Simulation summary

tetragonal Ni2B(101)/hexagonal GaN(10-10) interface; r2SCAN+rVV10 (remark: this method failed a lab check: work of separation); ideal work of separation 2.51 J/m^2